Q: What does r²SCAN + T-matrix and Boltzmann transport give for Co at an interstitial site in AlN (aluminium nitride) (1 × 10^20 defects per cm^3, each with charge +1 and 2 unpaired electrons, no phonon scattering by free carriers) (remark: this method missed its lab check on dopants that give free carriers; the defect's scattering is probably a little low; leaves out scattering by the defect's spin or reorientation)?
A: The avg. phonon-defect scattering rate (ΔIFC only, f = 2 THz) is 0.067 ns⁻¹, the avg. phonon-defect scattering rate (ΔIFC only, f = 3 THz) is 0.41 ns⁻¹, the avg. phonon-defect scattering rate (ΔIFC only, f = 4 THz) is 1.5 ns⁻¹, the avg. phonon-defect scattering rate (ΔIFC only, f = 6 THz) is 17 ns⁻¹, the avg. phonon-defect scattering rate (ΔIFC only, f = 8 THz) is 86 ns⁻¹ and the avg. phonon-defect scattering rate (ΔIFC only, f = 12 THz) is 110 ns⁻¹.

Q: What does PW6B95-D3(BJ)//ωB97X-D3(BJ) give for the vapor-phase conversion of TaBr5 and GeH3 into TaBr4 and GeH3Br by an abstraction mechanism (remark: the same calculation in ωB97M-V missed its lab check on transition metals' reaction enthalpies; strong spin-orbit coupling is left out)?
A: The ΔHr(T = 298 K) is -75.2 kJ/mol.

Task: estimate the harmonic transition-state theory on optB88-vdW//rev-vdW-DF2 result for the reaction Ir(cyclo[CCHCHCHCH])(C2H4)2* → Ir(C2H4)2* + cyclo[CCHCHCHCH]* on Al/Ir-terminated IrAl(110) (remark: the same calculation in rev-vdW-DF2 missed its lab check on barriers; an adsorbate's ring lies on the surface, and has nearly left its metal).
Answer: log10 k_fwd (s⁻¹) at 200 °C 7.3, log10 k_fwd (s⁻¹) at 300 °C 8.5 and log10 k_fwd (s⁻¹) at 400 °C 9.3

Task: estimate the PBEsol ΔSCF on HSE06 geometries result for a Hf atom (bonded to 6 O at 2.04 to 2.17 Å; 2.2 Å from the defect's centre; 6.2 Å into the monoclinic HfO2 from the other interface) at an O vacancy (charge +1; spin moment 1 μB; 5.9 Å into the monoclinic HfO2 from the interface) in a stack of monoclinic HfO2(001)/amorphous SiO2 stack (remark: atoms' shifts narrowly missed their lab check; one small model of the interface; includes a move of the unpaired electrons, which photoemission may not show; the frozen core made Hf's shifts 21% too large in test molecules).
Answer: Hf 4f ΔBE, final-state part (with defect minus without, same atom) -0.26 eV

Q: What does rev-vdW-DF2 give for Al(CH3)ClI adsorbed on Al/Cu-terminated η2-CuAl(001) (axes b < c < a)?
A: The change in zero-point energy upon adsorption is 0.01 eV, the net Bader charge of the adsorbate is -0.35 e, the ΔWF on adsorption, 1.23 nm² per adsorbate is 0.20 eV and the highest harmonic wavenumber of the adsorbate is 3016 1/cm.

Task: estimate the r²SCAN on r²SCAN+rVV10 geometries result for intact adsorbed MoF6 on hydroxylated anatase TiO2(001) at a terminal OH coverage of 4.7 nm⁻² (adsorbed at a surface density of 0.78 × 10¹⁴ per cm²) (remark: the real surface's full reconstruction is left out; at best metastable, as a reacted form is lower).
Answer: ΔE_vac (adsorbate-covered minus adsorbate-free surface) 0.33 eV

Task: estimate the r²SCAN+rVV10 result for wurtzite GaN with Ca on 16.7% of the cation sites and Zr on 16.7% of the cation sites ((0001) film at +2% biaxial strain, one quasi-random Ga32Ca8Zr8N48 cell).
Answer: mean Z*⊥(Ga), perpendicular to c 2.77 e, mean Z*33 of Ga (3 ∥ c) 2.81 e, mean Z*⊥(Ca), perpendicular to c 2.16 e, mean Z*33 of Ca (3 ∥ c) 2.33 e, mean Z*⊥(Zr), perpendicular to c 3.78 e and mean Z*33 of Zr (3 ∥ c) 4.25 e

Q: What does rev-vdW-DF2 + harmonic transition-state theory give for inward diffusion of N at the Ru(10-10) surface (the most weakly bound atom of an adsorbed layer of 4.3 N atoms/nm² (3 per cell), with the others left on the surface, from its most stable site up to 2.15 Å deep to that 2.15 to 4.3 Å deep) (remark: not checked against measurements)?
A: The rate constant at 200 °C expressed as log₁₀(k/s⁻¹) is -10.6, the rate constant at 300 °C expressed as log₁₀(k/s⁻¹) is -6.5 and the rate constant at 400 °C expressed as log₁₀(k/s⁻¹) is -3.6.

Q: What does PBE0-D3(BJ)/SMD//B3LYP-D4 give for attack by H2O2, with retention of its O–O bond, that ruptures the Hf–O bond of a HfF3-OHf(OH)3 cluster representing HfO2 in aqueous medium (extra explicit waters: 3, etchant: 1 M, path: new group binds to the metal first) (remark: this method missed its lab check; the metal has fewer neighbors than in many solids, so may react far more easily than its film; the metal may hold too few waters; ωB97M-V's barriers on metals are below measured ones; forms with a further bridge, which can be much lower, were left out)?
A: The Δ‡G at 25 °C (greatest increase from the reactants or any preceding local minimum) is 54.8 kJ/mol and the base-10 logarithm of the per-bond Eyring rate in s⁻¹ at 25 °C and an etchant concentration of 1 mol L⁻¹ is 3.2.

Task: estimate the rev-vdW-DF2 result for V adatom on free-standing O-doped 1H-TaS2 monolayer (one upper-face S replaced by O) (adsorbed from below).
Answer: net Bader charge of V 1.02 e, μ_V (Hirshfeld) 0.11 Bohr magnetons, total magnetization 0.1 Bohr magnetons, nearest-neighbor V–S distance 2.17 Å and nearest-neighbor V–Ta distance 2.82 Å

Task: estimate the r²SCAN+rVV10 result for Mg-site Hf in MgZnSe2 in P-4m2 (alloy with ordered site occupancies).
Answer: QTAIM charge of the Hf atom with the defect in the +2 charge state 2.07 e, QTAIM charge of the Hf atom with the defect in the +1 charge state 1.77 e and QTAIM charge of the Hf atom with the defect in the 0 charge state 1.90 e

Task: estimate the PW6B95-D3(BJ)//ωB97X-D3(BJ) result for the gas-phase reaction between MoF5 and SiF2 yielding the insertion product Mo(SiF3)F4 (remark: the same calculation in ωB97M-V missed its lab check on transition metals' reaction enthalpies).
Answer: ΔHr(T = 298 K) -189.5 kJ/mol

Task: estimate the PBEsol on r²SCAN geometries result for an interstitial Y impurity in hydrogenated silicon carbonitride dielectric (amorphous SiCN:H, [H] = 21 at.%) (q = +3, midgap Fermi level, mean over the most stable site in each supercell) (remark: not checked against measurements; the glass is a bond-switching model; the guest binds to a flaw of the glass in some cells; the glass settled further in some cells).
Answer: heat of solution relative to bulk Y -0.39 eV and E_sol (ref. free Y atom) -5.00 eV

Task: estimate the LAK ΔSCF on r²SCAN geometries result for the nearest metal to an H on metal at an O vacancy holding one H (charge +1) in amorphous phase of In-Ga-Zn-O with 5:1:3 cation stoichiometry (remark: not checked against measurements; a learned potential made the glass; some sites include a lasting rearrangement of the glass).
Answer: 1-sigma scatter of the Zn 2p core-electron binding energy shift (ΔCEBE) across 6 sites where the atom concerned is zinc 0.22 eV

Task: estimate the r²SCAN on HSE06 geometries result for Mg-site Mn in MgO (magnesia) (spin-3/2 center with net charge +2 and approximately cubic (Oh) symmetry).
Answer: summed spin population Σρ(Mg) 0.02 electrons, summed spin population Σρ(Mn) 2.86 electrons and summed spin population Σρ(O) 0.11 electrons

Task: estimate the r²SCAN ΔSCF result for an In atom (with a share of the trapped electrons; neighbours O at 2.15, 2.17 and 2.31 Å; nearest metal In at 2.99 Å; 1.66 Å from the defect) at an O vacancy with one H 2.5 Å away (charge -1; as H on metal; the missing O was bonded to 3 In; the metals nearest to the vacant site are In at 1.7 Å, In at 2.0 Å, In at 2.5 Å, In at 3.3 Å and In at 4.0 Å) in amorphous In2O3 (remark: not checked against measurements; a learned potential made the glass; it may ionize in a larger cell; metals trap two of the electrons, and in HSE06 such forms are almost never as stable as charge +1; without the cell's charged background, about 0.2 eV higher per unit of positive charge).
Answer: ΔBE(In 3d) relative to the In mean in the defect-free film -0.33 eV

Task: estimate the r²SCAN-D4/SMD//B3LYP-D4 result for the wet-etch step in which HCl in water breaks the In-N bond of the InN cluster model In(OH)2(H2O)-NH2 (with 3 extra waters treated explicitly, 1 mol L⁻¹ preassembled etchant, metal first coordinates the incoming group) (remark: this method missed its lab check; includes the metal's uptake of water; the metal may hold too few waters).
Answer: ΔG(separated reactants → reactant complex) at 25 °C -61.9 kJ/mol, ΔG of TS1 for In-Cl bond formation at 25 °C with respect to the separate reactants -43.2 kJ/mol, G(intermediate) − G(separated reactants) at 25 °C (bond intact, new non-aqua ligand on the metal) -84.2 kJ/mol, ΔG of TS2 vs. separated reactants (In–N cleavage, 25 °C) -32.5 kJ/mol and free energy of the product complex with respect to the isolated reactants at 25 °C -61.8 kJ/mol

Q: What does r2SCAN meta-GGA give for a V_As+2H defect near the interface of Al2O3 on GaAs(001) with an Ga-terminated surface (depth 1.7 Å in GaAs from interface 1, upper cation-terminated GaAs(001)/Al2O3 interface) (remark: one site in one model; one charge is only metastable; the same calculation in HSE06 missed its lab check)?
A: The (-2/-3) charge transition level above the VBM of GaAs is 1.17 eV.

Task: estimate the r2SCAN meta-GGA result for an O atom (bonded to 4 In; to 3 In without the defect; 3.44 Å from the defect) at interstitial H (charge -1; as a hydroxyl; nearest metals Zn at 2.5 Å, In at 2.6 Å, In at 2.8 Å, Zn at 2.8 Å and In at 3.5 Å) in a-InZnO (In:Zn = 1:1) (remark: not checked against measurements; a learned potential made the glass; it may ionize in a larger cell; metals trap two of the electrons, and in HSE06 such forms are almost never as stable as charge +1; includes a lasting rearrangement of the glass; without the cell's charged background, about 0.2 eV higher per unit of positive charge; with the core hole its sign may differ).
Answer: initial-state O 1s core-level shift (CLS) from the mean O binding energy in the defect-free film 0.19 eV and initial-state O 1s core-level binding energy shift relative to the same atom in the defect-free structure -0.01 eV

Q: What does r²SCAN-D4//ωB97X-D3(BJ) give for the ligand redistribution WOF4(g) + SiCl4(g) → WOClF3(g) + SiCl3F(g) (remark: not checked against measurements)?
A: The ΔHr(T = 298 K) is -27.2 kJ/mol.

Q: What does RPBE//rev-vdW-DF2 give for Rh(hexafluoroacetylacetonate)* + O* → Rh(CF3C(O)CC(CF3)O)* + OH* on Rh(100) (hfac: hexafluoroacetylacetonate) (remark: this method puts whole depositions too far uphill; a bond is so stretched that an adsorbate may be little more than its pieces; a ligand is bound by another atom than usual)?
A: The reaction energy for separately adsorbed reactants and products is -0.15 eV.

Task: estimate the RPBE on rescaled r²SCAN geometries result for Br bound to the Ni vacancy in Ni2Al3 in P-3m1 (bromine absorbed from gaseous Br2 at a site bordered by 7 Al, counting the cost of creating the vacancy by moving one Ni to its elemental phase) (remark: not checked against measurements).
Answer: heat of solution without zero-point correction 3.89 eV and impurity solution energy after r2SCAN zero-point correction 3.91 eV

Task: estimate the r²SCAN molecular dynamics result for the recoil ejection of MoH from the surface of initially adsorbate-free Mo(110) slab with H added at an areal density of 7.2 nm⁻² (MoH kicked as a unit along the outward surface normal, shared ligands included, 10 Mo-Mo, 1 Mo-H and 2 H-Mo surface bonds, Mo 1.11 Å below the topmost atom, 0.84 nm² supercell, T = 0 K, one 8.089 eV recoil trajectory, fragment taken as the kicked atoms with whatever ligands clung to them, less any lost).
Answer: magnetic moment within the departing fragment's atomic spheres at 145.93 fs 4.46 Bohr magnetons and magnetic moment within the departing fragment's atomic spheres at 196.18 fs 4.53 Bohr magnetons

Q: What does transition-state theory on r²SCAN+rVV10 give for the reaction SnH3* → SnH2* + H* (decomposition of an adsorbed fragment; the group's H moves to a surface Si atom that is three or more bonds from its site, and its Sn atom bonds to a surface Si atom that is two bonds from its site) at the two atoms of one dimer (Si-SnH3 and Si-H) on otherwise adsorbate-free Si(001)-(2×1) (2.36 nm² surface cell) (remark: this method missed its lab check on barriers; a state with two lone dangling bonds may have a lower, spin-polarized form)?
A: The log₁₀ of the first-order rate constant for barrier crossing at 400 °C, in s⁻¹ is 10.7, the log₁₀ of the first-order rate constant for barrier crossing at 600 °C, in s⁻¹ is 11.0, the log₁₀ of the first-order rate constant for barrier crossing at 800 °C, in s⁻¹ is 11.2 and the log₁₀ of the first-order rate constant for barrier crossing at 1000 °C, in s⁻¹ is 11.3.